When the CCH2CHC/Ir(111) adsorption system is calculated with rev-vdW-DF2, the shortest C–Ir bond length between adsorbate and surface is 1.98 angstrom, the max. C-C bond length (adsorbate) is 1.53 angstrom and the longest intra-adsorbate C-H bond length is 1.10 angstrom.